## ZrTe2 in R-3m, (0001) biaxial strain, ε = -1%
rVV10 results
near-Fermi-level density of states (DOS, window half-width ≈ 0.2 eV): 0.319 states/eV per atom
avg. Fermi velocity v_F: 4.781 10⁵ m/s
strain energy per atom: 1.384 meV per atom
avg. in-plane stress (+ = tension): -0.677 GPa